At the hybrid DFT (HSE06) level, monoclinic RbB2F7 (C2) shows a calculated band gap of 10.14 eV.
According to hybrid DFT (HSE06), orthorhombic RuTiSrKO6 (Pmmm) has a calculated band gap of 2.40 eV.
According to DFT (r2SCAN), Co6Pd3C (Fmmm) has a calculated band gap of 0.00 eV.
According to hybrid DFT (HSE06), orthorhombic LiK2CsGe3Si (Pnma) has a calculated band gap of 1.92 eV.
According to DFT (r2SCAN), monoclinic SnHfBaTe5 (C2/m) has a calculated band gap of 0.30 eV.
At the hybrid DFT (HSE06) level, monoclinic MgBi2PbO8 (P2) shows a calculated band gap of 1.11 eV.
At the DFT (r2SCAN) level, La2HfO4 (Cm) shows a calculated band gap of 0.12 eV.
According to hybrid DFT (HSE06), PdGeTeO6 (P312) has a calculated band gap of 3.38 eV.
According to DFT (r2SCAN), monoclinic InZn2Co (P21/c) has a calculated band gap of 0.00 eV.
At the DFT (r2SCAN) level, tetragonal Al2Ru3Fe (P4/mmm) shows a calculated band gap of 0.00 eV.
At the hybrid DFT (HSE06) level, monoclinic Fe4MgSrO8 (P21) shows a calculated band gap of 4.42 eV.
According to hybrid DFT (HSE06), monoclinic SbS2F6 (P21/c) has a calculated band gap of 3.19 eV.
According to DFT (r2SCAN), cubic In2RhCo (Fm-3m) has a calculated band gap of 0.00 eV.
At the hybrid DFT (HSE06) level, orthorhombic calcium metaplumbate shows a calculated band gap of 1.71 eV.
At the DFT (r2SCAN) level, monoclinic IrCoMnSi (C2) shows a calculated band gap of 0.00 eV.
At the DFT (r2SCAN) level, monoclinic InAuBaO4 (P21/c) shows a calculated band gap of 1.79 eV.
According to hybrid DFT (HSE06), cubic BaKAs (F-43m) has a calculated band gap of 1.54 eV.
According to OFR2, Mn2NiCu (I4/mmm) has a calculated band gap of 0.00 eV.
At the DFT (r2SCAN) level, tetragonal In3Rb (P4/mmm) shows a calculated band gap of 0.00 eV.
According to r²SCAN+U+rVV10, MoF4 (P63/m) has a calculated band gap of 2.11 eV.
According to DFT (r2SCAN), trigonal RuTi2Si (P31m) has a calculated band gap of 0.00 eV.
According to DFT (r2SCAN), Ti5NiSb3 (P63/mcm) has a calculated band gap of 0.00 eV.
At the DFT (r2SCAN) level, rhombohedral Ni4Ta3Sr3 (R-3m) shows a calculated band gap of 0.00 eV.
At the DFT (r2SCAN) level, rhombohedral Mo2BeCN2 (R3m) shows a calculated band gap of 0.00 eV.
According to hybrid DFT (HSE06), PtWO4 (Cmmm) has a calculated band gap of 0.61 eV.
According to r²SCAN+rVV10, tetragonal Al2BeGe2As4 (P-4) has a calculated band gap of 0.43 eV.
At the hybrid DFT (HSE06) level, cubic ScRbFr2F6 (Fm-3m) shows a calculated band gap of 8.37 eV.
At the DFT (r2SCAN) level, ZrRuO4 (P21/c) shows a calculated band gap of 0.00 eV.
At the hybrid DFT (HSE06) level, hexagonal TcMoTaHf3Ba6O18 (P63mc) shows a calculated band gap of 2.11 eV.
At the hybrid DFT (HSE06) level, tetragonal BeFeSi (I4mm) shows a calculated band gap of 1.53 eV.
According to hybrid DFT (HSE06), orthorhombic CuNa4O3 (Immm) has a calculated band gap of 1.70 eV.
According to hybrid DFT (HSE06), orthorhombic TiLa3O6 (Cmc21) has a calculated band gap of 1.61 eV.